Calculated properties

CeOs4B4 (space group P42/nmc) was studied in r²SCAN, where its volume equals 12.0 Å³ per atom.
CuBr-IV (space group P4/nmm) was studied in HSE, where its calculated least direct gap equals 2.54 eV. Experimentally, CuBr (cubic, F-43m) has a band gap of 2.94 eV (300 K, direct).
CsTaBr6 (space group F-43m) was studied in r²SCAN+rVV10, where its net moment equals 0.00 μB per atom.
TlBa2O3F (space group P4/nmm) was studied in HSE, where its calculated band gap equals 1.17 eV.
Within r²SCAN+rVV10, GeSb₃AsTe₄ (space group P3m1) is found to have a density of 6.44 g/cm³, an energy above competing phases of 49 meV/atom, a cohesive energy of 2.90 eV/atom and a states at Fermi level of 0.01 per eV per atom.
LiMgMn2Te4 (space group I-4) was studied in GGA-PBE, where its density equals 4.27 g/cm³, its energy above competing phases equals 97 meV/atom, its cohesive energy equals 2.99 eV/atom and its states at Fermi level equals 0.45 per eV per atom.
Within r²SCAN+rVV10, Tl2Hg3Ge2Te8 (space group P222) is found to have a bulk modulus of 24 GPa.
Within HSE, LiMgF3 (space group Pnma) is found to have a calculated band gap of 9.82 eV.
ArCsZnCl₃ (space group P-1) was studied in r²SCAN, where its energy of formation equals -1.48 eV per atom.
Cs3CdAs2 (space group Ibam) was studied in the learned potential PET-MAD, at its own relaxed structure and not DFT's, where its volume in a learned potential, at its own relaxed structure equals 40.62 Å³ per atom, its formation energy in a learned potential, at its own relaxed structures equals -0.433 eV per atom and its energy above rivals in a learned potential, at its own relaxed structures equals 131 meV per atom.
BaLaBiMnO₆ (space group P-1) was studied in r²SCAN+U, where its energy of formation equals -2.49 eV per atom.
Within r²SCAN, Mg₂AlB₂ (space group P-6m2) is found to have a density of 2.39 g/cm³, an energy above competing phases of 57 meV/atom, a cohesive energy of 3.94 eV/atom and a states at Fermi level of 0.25 per eV per atom.